Calculated properties

1. (10-10) surface of GaN with one NH2 group bonded to each outermost gallium and one hydrogen atom to each outermost nitrogen, band of the N-H stretch of hydrogen-bonded NH2 bonded to Ga (one mode per cell) at the reacting site after the step N-H* + HfCl4 → N-HfCl3* + HCl, cell area 1.0 nm²: rev-vdW-DF2 (remark: the product may have lower forms) ν̃_harm 3158 cm⁻¹
2. Pt(CH2CHCH2)2 + CH3CH2I → Pt(CH2CHCH2)2(C2H5)I (gas phase, oxidative addition): transition-state theory with Eckart tunneling on r2SCAN-D4//ωB97X-D3(BJ) (remark: the same calculation in ωB97M-V missed its lab check on rates; may be far slower at low pressure; backside and radical paths weren't searched) log₁₀[k∞(100 °C)/(cm³ molec⁻¹ s⁻¹)] -30.7, log₁₀[k∞(200 °C)/(cm³ molec⁻¹ s⁻¹)] -27.3, log₁₀[k∞(300 °C)/(cm³ molec⁻¹ s⁻¹)] -25.0, log₁₀[k∞(400 °C)/(cm³ molec⁻¹ s⁻¹)] -23.4
3. In-Ga-O in the amorphous phase (In:Ga at. ratio 1:5), O atom (neighbours Ga at 1.81 Å (which has 4 O), Ga at 2.03 Å (6 O), Ga at 2.05 Å (5 O), Ga at 2.19 Å (5 O); 2.34 Å from the defect) at an O vacancy (charge +2; the missing O was bonded to 3 Ga; nearest metals Ga at 2.1 Å, Ga at 2.5 Å, Ga at 2.8 Å, Ga at 3.1 Å and Ga at 3.2 Å): LAK on r2SCAN geometries (remark: such values missed their lab check; a learned potential made the glass; the sign means little, as η is near 1) ¹⁷O NMR quadrupolar coupling parameter C_Q 2.24 MHz, quadrupolar asymmetry parameter ηQ 0.99
4. monoclinic hafnia, substitutional Sr on the Hf site adjacent to substitutional W on the Hf site, charge -1, spin 1/2, about C1 symmetry, nucleus: Sr with 7 O at 2.28 to 2.46 Å, part of the defect, 3.32 Å from the atom with the most spin: DD-PBE0 on HSE06 geometries ⁸⁷Sr quadrupolar coupling constant CQ 45.0 MHz, N↑ − N↓ in the atom's Voronoi cell 0.000 electrons
5. a 4-atom Nb cluster on Pt(111), lowest form found, unreacted with the surface: DFT-PBEsol (remark: the same calculation in r2SCAN+rVV10 missed its lab check; the program warned about an electronic state) cohesive energy per atom of the adsorbed cluster, including its bonding to the surface, vs. free atoms (positive = bound) 7.32 eV
6. ZB indium phosphide, substitutional Cd on the In site adjacent to substitutional Cd on the In site, charge -1, spin 1/2, about C2v symmetry, nucleus: In with 4 P at 2.54 to 2.57 Å, 4.88 Å from the atom with the most spin, mean of 4 alike: r2SCAN on HSE06 geometries (remark: probably depends on the cell's size; the isotropic part lacks core polarization; in a test radical the isotropic part was over 25% off the all-electron value) A_iso(¹¹⁵In) -28.9 MHz, ¹¹⁵In dipolar hyperfine coupling T (A∥ = A_iso + 2T) -0.85 MHz
7. the reaction CH3N(CH3)CH2CHN(CH3)CH3* → CH3N(CH3)CH2CH* + N(CH3)2* on Al-terminated NiAl(100): rev-vdW-DF2 N–C distance in the transition state, breaking bond 2.26 Å, magnitude of the TS imaginary frequency with the slab atoms held fixed 288 cm⁻¹, q_Bader(ads) at the TS -1.50 e, zero-point vibrational energy correction to the forward reaction barrier -0.15 eV
8. monolayer MoS2, with one top S in 16 missing, reaction TiCl4 → TiCl3* + Cl* (dissociative adsorption), 1.40 nm² surface cell: r2SCAN+rVV10 (remark: its electronic state is in doubt) change in zero-point energy from the separated reactants to the product 0.01 eV
9. perovskite BaTiO3 with 2 Nd for Ba and 2 Al for Ti in 8 formula units, one quasi-random cell, stress-free, space group Cm, pseudocubic axes a ≤ b ≤ c: r2SCAN+rVV10 (remark: this method missed its lab check; the cell is polar, so this may be a frozen ferroelectric's response) soft-mode wavenumber along a 62 cm⁻¹, frequency of the soft mode polarized along b 94 cm⁻¹, soft TO mode frequency for E ∥ c 94 cm⁻¹, ratio of the soft-mode dielectric strength to the ionic permittivity along a 0.54, fraction of the b-axis ionic permittivity due to the soft mode 0.14, soft-mode fraction of the ionic dielectric constant along c 0.14
10. the gas-phase ligand exchange Sn(CH3)2Cl2 + Al(CH3)3 → Sn(CH3)3Cl + Al(CH3)2Cl: transition-state theory with Eckart tunneling on PW6B95-D3(BJ)//ωB97X-D3(BJ) (remark: not checked against measurements; overstated, as the saddle lies below the reactants) log₁₀[k∞(100 °C)/(cm³ molec⁻¹ s⁻¹)] -16.0, log₁₀[k∞(200 °C)/(cm³ molec⁻¹ s⁻¹)] -15.8, log₁₀[k∞(300 °C)/(cm³ molec⁻¹ s⁻¹)] -15.7, log₁₀[k∞(400 °C)/(cm³ molec⁻¹ s⁻¹)] -15.5
11. In-Zn-O in the amorphous phase (In:Zn at. ratio 5:1), Zn atom (bonded to 4 O; 3.70 Å from the defect) at an O vacancy holding one H (charge +1; as H on metal; the missing O was bonded to 4 In; nearest metals In at 2.0 Å, In at 2.4 Å, In at 2.4 Å, In at 2.9 Å and In at 3.4 Å): DFT-r2SCAN (remark: such values missed their lab check; a learned potential made the glass) ⁶⁷Zn NQCC (C_Q) 25.5 MHz, quadrupolar asymmetry parameter ηQ 0.46
12. crystalline ZnTe (F-43m) containing 6.25 Br_Te impurities per hundred Te sites (1.1×10²¹ cm⁻³), non-SOC calculation, ordered array of charge-neutral dopants, undoped r2SCAN+rVV10 cell parameters: LAK on r2SCAN geometries (remark: not checked against measurements; the Fermi level is uncertain; the sampled k-points may miss some valleys) EF − E_CBM 0.698 eV
13. first intermediate in the aqueous cleavage of the Si-O bond of Si(OH)3-OH by H3PO4, no further explicit waters, etchant at 1 mol/L, associative path; at this point: adduct: ωB97M-V/SMD//B3LYP-D4 Wiberg bond index (WBI) for the Si-O bond to the departing group 0.70, IAO partial charge of the central Si 1.91 e, leaving-oxygen IAO charge -0.89 e
14. amorphous Ga-Zn oxide (Ga:Zn = 1:2), Zn atom (bonded to 4 O and 1 H; to 4 O without the defect; 1.73 Å from the defect) at interstitial H (charge -1; as H on metal; nearest metals Zn at 1.6 Å, Zn at 1.7 Å, Zn at 2.0 Å, Zn at 2.7 Å and Zn at 3.4 Å): HSE06 on r2SCAN geometries (remark: such values missed their lab check; a learned potential made the glass; usually not the lowest form at this charge) ⁶⁷Zn NQCC (C_Q) -10.5 MHz
15. amorphous InGaZnO4 with 6.9 OH groups/nm², O atom (in C8H19N2OW; bonded to H and W; accepting an H bond from O) of the adsorbed product of the step O-W(NtBu)2(NMe2)* + H2O → O-W(NtBu)2(OH)* + HNMe2 (earlier: W(NtBu)2(NMe2)2 binds at O-H and loses NMe2 as HNMe2), adsorption density 0.86 nm⁻²: r2SCAN on r2SCAN+rVV10 geometries (remark: one small patch, and a learned potential made the glass; the surface is metastable, as it has a lower form; the product may have lower forms) net Bader charge of the oxygen atom in the ground state -1.20 e, net Bader charge of the core-ionized oxygen atom, core-hole charge included -0.96 e, increase in the adsorbate's Bader electron population with the core hole (an overestimate of the charge transfer) 0.20
16. alpha-Ga2O3 in R-3c, interstitial Ni, charge +2, 2 unpaired electrons, no free-carrier scattering, 1e20 defects/cm³: HSE06 (partly with r2SCAN force constants) + T-matrix and Boltzmann transport (remark: the same calculation in r2SCAN missed its lab check on dopants that give free carriers; the defect's scattering is probably a little low; leaves out scattering by the defect's spin or reorientation) lattice thermal conductivity perpendicular to the c axis at 300 K 11.6 W/(m K), lattice thermal conductivity along the c axis at 300 K 12.9 W/(m K)
17. C-type lanthana, substitutional B on the O site: DFT-r2SCAN B–La nearest-neighbour bond length for charge -2 2.43 Å, distance of the B atom from the lattice site, charge -2 0.44 Å, B–La nearest-neighbour bond length for charge -3 2.45 Å, distance of the B atom from the lattice site, charge -3 0.39 Å
18. amorphous Al2O3 film on amorphous InGaZnO4, O vacancy with added N (charge +4; spin moment 1 μB; 1.5 Å into the amorphous Al2O3 from the interface; nearest its centre are N at 0.0 Å, O at 1.3 Å and O at 1.3 Å) in a stack: PBEsol on HSE06 geometries (remark: atoms' shifts narrowly missed their lab check; one small model of the interface; includes a wider rearrangement of the stack; an unsure alignment; atoms move off their sites) O 1s ΔBE due to the defect (initial state, single atom, r = 3.4 Å from the defect centre) -0.55 eV, Al 2p ΔBE due to the defect (initial state, single atom, r = 3.5 Å from the defect centre) 0.51 eV, O 1s ΔBE due to the defect (initial state, single atom, r = 3.5 Å from the defect centre) 0.60 eV
19. Pd (palladium) in Fm-3m, I diffusing interstitially: r2SCAN + harmonic transition-state theory (remark: not checked against measurements; run without spin, though r2SCAN would give the crystal moments; the small cell strains the interstitial, raising its energy; the small cell strains the saddle, raising its energy; one saddle of the network is mostly a move of host atoms, with an assumed prefactor; most of the impurity would be trapped at vacancies, so a measured diffusivity would be lower) log₁₀ D (D in m²/s) at 100 °C -13.2, log₁₀ D (D in m²/s) at 400 °C -10.0, log₁₀ D (D in m²/s) at 800 °C -8.6, Arrhenius activation energy Ea of diffusion at 400 °C 0.52 eV, log10 of the diffusion pre-exponential factor D0 (m²/s) at 400 °C -6.1
20. bare diamond(100), with symmetric dimers (2×1), C atom (in C5H7O2; bonded to O and 2 C, and to C of the surface) of reacted acetylacetone (enol) (split into C5H7O2 (on C) and H (on C)), adsorption density 0.99 nm⁻²: PBEsol ΔSCF on r2SCAN+rVV10 geometries (remark: other products may be lower) C 1s binding energy (referenced to the vacuum level of the adsorbate-free surface, calibrated to one measured line) 291.98 eV, binding energy offset of the carbon 1s photoemission peak from the substrate's own peak 0.92 eV
21. zinc-blende SiGe in F-43m, Ni on Si's site, an ordered alloy, charge -1, spin 1/2, about Cs symmetry, nucleus: Si with 4 Ge at 2.40 to 2.42 Å, 3.74 Å from the atom with the most spin, mean of 2 alike: DD-PBE0 on HSE06 geometries (remark: not the lowest state that a search found; not HSE06's ground state; the isotropic part lacks core polarization) Si-29 contact hyperfine constant -16.1 MHz, axial spin-dipolar term b of the ²⁹Si A-tensor (A∥ = a_iso + 2b) -2.16 MHz
22. hydroxylated (0001) surface of α-Al2O3 with a bridging OH density of 15.3 nm⁻², C atom (in a molecule with no bond to the surface; bonded to H, 2 C and Ru; C-C 1.43 to 1.52 Å, C-Ru 2.16 Å; one of 4 alike) of intact adsorbed (benzene)(1,3-cyclohexadiene)ruthenium, adsorption density 0.73 nm⁻²: PBEsol ΔSCF on r2SCAN+rVV10 geometries (remark: its lab check passed, but had no case like this) C 1s binding energy (referenced to the vacuum level of the adsorbate-free surface, calibrated to one measured line) 288.50 eV
23. amorphous Ga-Zn oxide (Ga:Zn = 5:1), O atom (bonded to 3 Ga; 3.01 Å from the defect) at an O vacancy holding two H (charge +2; as one H on metal and a hydroxyl; the missing O was bonded to 2 Ga and 1 Zn; nearest metals Ga at 1.8 Å, Ga at 2.1 Å, Zn at 2.5 Å, Ga at 2.9 Å and Ga at 3.1 Å): DFT-r2SCAN (remark: such values missed their lab check; a learned potential made the glass) ¹⁷O NMR quadrupolar coupling parameter C_Q 5.97 MHz, quadrupolar asymmetry parameter ηQ 0.33
24. wurtzite zinc oxide, Au in an interstitial position, in the lowest-lying minimum on its diffusion path: DFT-HSE06 (remark: a rival form or path lies close; not checked against measurements) lowest eigenvalue of the elastic dipole tensor in charge state +1, with the Fermi level at the VBM (positive for lattice expansion) 18.5 eV, elastic dipole tensor, middle principal component, q = +1, EF at VBM, positive if the defect expands the lattice 18.9 eV, largest principal value of the elastic dipole tensor in charge state +1 with the Fermi level at the VBM (positive for lattice expansion) 24.2 eV